RuCoPdSi6 (P3m1) / PET-OMat-S (machine-learned potential) / elastic constant C44: 56.21 GPa
Bi2O2Se (I4/mmm), +1.6% biaxial strain in the (110) plane, other dimensions held / PBEsol / theoretical smallest direct gap: 1.236 eV
GeBi4Te7 (P-3m1), -1.5% uniaxial strain along [1-100] / GFN1-xTB (tight binding) (remark: without LO-TO splitting) / highest zone-center phonon frequency: 196 cm-1
calcium titanium trioxide (Pm-3m) / GW (G0W0 from PBEsol) / theoretical band gap: 3.4 eV; vs measured: CaTiO3 (Pnma): band gap 3.4 eV (n-type)
MoO3, sheet, +0.75% biaxial strain in its plane / PBE+SOC / hole mass (harmonic mean over directions): 1.193 m_e
CdInAlO4 (R3m) / LDA (remark: without LO-TO splitting) / highest zone-center phonon frequency: 690 cm-1
C15 CaAl2 (Fd-3m) / r2SCAN / Poisson's ratio (Hill average): 0.192 / longitudinal speed of sound in a polycrystal: 7.075 km/s / transverse speed of sound in a polycrystal: 4.367 km/s / elastic Debye temperature: 518.1 K
Fe3Pt3Pd2Ni4 (Pmm2), +1.12% shear strain between [010] and [100] / PBE / mean distance to the nearest neighbour: 2.575 Å / shortest distance from Fe to its first shell of neighbours: 2.482 Å / longest distance from Fe to its first shell of neighbours: 2.774 Å